DFT results

A nanosheet of AsSbSe₃ was studied in RPBE (remark: doubtful), where its ionisation energy equals 5.32 eV.
Within rSCAN, Cu₂PbS₅Sn (P3m1, no. 156) (external pressure of 0.5 GPa) is found to have a DOS within ~0.2 eV of E_F of 0.671 states/eV per atom.
LaMgMoNaO₆ (F4̄3m, no. 216) was studied in vdW-DF-cx, where its formation enthalpy equals -2.79 eV atom⁻¹.
Within PBE, Ni3Pt (P-6m2) (on the lattice of Ni3Fe) is found to have a DOS within ~0.2 eV of E_F of 1.861 states/eV per atom, a mean Fermi velocity ⟨v_F⟩ of 2.201 10⁵ m/s, a spin polarization near the Fermi level of -78.77 %, a maximum atom-resolved spin moment of 0.659 μ_B, a direction-averaged Drude plasma frequency of 6.545 eV and a basal-plane Drude plasma energy ħω_p of 6.895 eV.